First-principles data

crystal & space group & system & functional & remark & result \\
\hline
RbLi2Sb & #38 & - & PBEsol & - & V/N 30.4 Å3/atom \\
cubic AuGaSn & F$\bar{4}$3m, #216 & - & r2SCAN & - & volumetric mass density 9.633 g cm⁻³; avg. NN distance r$_{NN}$ 2.784 Å; a 6.429 Å; average of the 8 shortest interatomic distances from the Au site 2.784 Å \\
orthorhombic ZnGeN2 & Pna21 & +2% uniaxial strain along [100] & r2SCAN & - & maximum first-shell bond length around zinc 2.057 Å; mean transverse normal strain -0.485 % \\
trigonal Ge$_{3}$Si$_{2}$C & P3m1, #156 & (11$\bar{2}$0) biaxial strain, ε$_{∥}$ = +2.4%, ε$_{⊥}$ = 0 & SG4 & - & near-Fermi-level density of states (DOS, window half-width ≈ 0.2 eV) 0.105 states/eV per atom; strain energy 14.32 meV atom⁻¹; ⟨σ$_{∥}$⟩ (tension positive) 5.130 GPa \\
tetragonal V$_{2}$Te & P4/nmm, #129 & - & r²SCAN+D3(BJ) & without LO-TO splitting & highest phonon wavenumber at q = 0 (without LO–TO splitting) 314 1/cm \\
monoclinic Ru$_{2}$RhPt & P2/m, #10 & - & MS-PBEl & doubtful: the average over energy may be far from the value at the Fermi level itself, and can even change the other way & near-Fermi-level density of states (DOS, window half-width ≈ 0.2 eV) 1.157 states/eV per atom \\
monoclinic InSbTe$_{3}$ & P2$_{1}$/m, #11 & - & PBEsol & without LO-TO splitting & highest phonon wavenumber at q = 0 (without LO–TO splitting) 173 1/cm \\
triclinic ordered AgCd$_{0.5}$Zn$_{1.5}$Al$_{0.5}$Ga$_{0.5}$S$_{4}$ & P1, #1 & - & PBEsol & - & computed minimum direct band gap 1.600 eV \\
orthorhombic ordered Ga$_{0.75}$Al$_{0.25}$P$_{0.75}$Sb$_{0.25}$ & Amm2, #38 & - & TASK & - & computed bandgap energy 0.97 eV \\
tetragonal SrIr$_{2}$In$_{2}$ & I4/mmm, #139 & - & PBEsol & - & lowest zone-centre optic mode frequency (negative when imaginary) 75.47 1/cm; basal-plane resistivity due to electron-phonon scattering at 300 K 21.87 micro-ohm cm; phonon-induced electrical resistivity in the c direction at 300 K 12.75 micro-ohm cm; electron-phonon coupling parameter 0.296; 300 K electron mean free path 10.45 nm \\
Hg8S7Se & P3m1 & - & r2SCAN & - & lowest zone-centre optic mode frequency (negative when imaginary) 13.18 1/cm \\
Ca2Pd2Zn & Immm & - & PBEsol & - & heat of formation -0.66 eV atom⁻¹ \\
hexagonal CdHOBr & P6$_{3}$mc, #186 & (0001) biaxial strain, ε$_{∥}$ = +4.5%, ε$_{⊥}$ = 0 & r2SCAN & - & static dielectric constant κ 9.8 \\
ZnZrO3 & Pnma & - & PBEsol & - & computed bandgap energy 3.12 eV \\
Pt2In2Sn & P-3m1 & - & PBEsol & - & ρλ along the c-axis 41.72 10⁻¹⁶ Ω m² \\
IrPd3 & I4/mmm & - & SOGGA & - & near-Fermi-level density of states (DOS, window half-width ≈ 0.2 eV) 1.611 states/eV per atom; average band velocity magnitude at E$_{F}$ 2.746 10⁵ m/s; isotropically averaged Drude plasma energy 5.549 eV; ħω_p,ab 6.157 eV; c-axis Drude plasma frequency 4.069 eV; bulk resistivity × MFP, directional mean 6.118 10⁻¹⁶ Ω m² \\
CdSnP$_{2}$ chalcopyrite & - & +6.75% shear deformation between [001] and [100] & r2SCAN & - & lowest zone-centre optic mode frequency (negative when imaginary) 59.10 1/cm \\
orthorhombic TaPt & Pmma, #51 & - & HISS+SOC & - & near-Fermi-level density of states (DOS, window half-width ≈ 0.2 eV) 0.584 states/eV per atom; average band velocity magnitude at E$_{F}$ 4.422 10⁵ m/s \\
hexagonal LuYPd$_{4}$Al$_{2}$ & P$\bar{6}$m2, #187 & - & r2SCAN & - & volumetric mass density 8.407 g cm⁻³; avg. NN distance r$_{NN}$ 2.685 Å; a 4.328 Å; cell parameter along the c axis 9.055 Å; average of the 8 shortest interatomic distances from the Lu site 2.921 Å \\
orthorhombic TiMo$_{5}$IrAg & Pmm2, #25 & - & PET-MAD-S 1.6 (machine-learned potential) & without LO-TO splitting & highest phonon wavenumber at q = 0 (without LO–TO splitting) 294 1/cm \\
orthorhombic Mg$_{3}$MoW$_{2}$Rh$_{6}$ & Cmmm, #65 & - & SOGGA & - & near-Fermi-level density of states (DOS, window half-width ≈ 0.4 eV) 0.593 states/eV per atom; mixing energy relative to MgWRh$_{2}$ and MgMoRh$_{2}$ in the P4/mmm structure -2.453 meV atom⁻¹ \\
tetragonal Ta$_{2}$Ti$_{2}$Ru & I4/mmm, #139 & - & r2SCAN & - & lowest zone-centre optic mode frequency (negative when imaginary) 97.43 1/cm \\
rock-salt InAs & Fm-3m & -3% uniaxial strain along [110] & r2SCAN & - & lowest zone-centre optic mode frequency (negative when imaginary) 107.8 1/cm \\
tetragonal SrCdAg$_{5}$ & I$\bar{4}$m2, #119 & - & r2SCAN & - & V/N 20.8 Å3/atom \\
In5GaS8 & I-4 & +1% uniaxial strain along [110] & PBEsol & - & lowest zone-centre optic mode frequency (negative when imaginary) 20.67 1/cm \\
rhombohedral CdIn$_{4}$Sb$_{4}$S & R3m, #160 & - & HISS & - & computed bandgap energy 0.63 eV \\
monoclinic Rb$_{2}$NaInICl$_{3}$ & Pm, #6 & - & PET-MAD-S 1.6 (machine-learned potential) & - & Debye temperature from elastic constants 144.6 K \\
tetragonal Nb$_{2}$VRh & P4/mmm, #123 & - & rSCAN & - & V/N 15.7 Å3/atom \\
monoclinic HfSn$_{2}$S$_{4}$Se$_{2}$ & Cm, #8 & biaxially strained by +2.4% in the (001) plane & LDA & - & computed minimum direct band gap 0.402 eV \\
tetragonal TaWRu$_{4}$Rh$_{2}$ & P4/mmm, #123 & - & PET-OMat-S (machine-learned potential) & - & Hill shear modulus 138.1 GPa; VRH Young's modulus 354.3 GPa; C11 482.0 GPa; C12 116.5 GPa; C13 219.0 GPa; C33 375.8 GPa \\
orthorhombic TaVCo$_{6}$ & Cmmm, #65 & - & SevenNet-0 (machine-learned potential) & - & heat of formation -0.17 eV atom⁻¹ \\
rhombohedral LiSbTe$_{2}$ & R$\bar{3}$m, #166 & - & PET-OMAD-S+D3(BJ) (machine-learned potential) & - & Hill shear modulus 22.25 GPa; VRH Young's modulus 56.72 GPa; C11 75.00 GPa; C12 27.00 GPa; C13 30.86 GPa; C33 53.77 GPa \\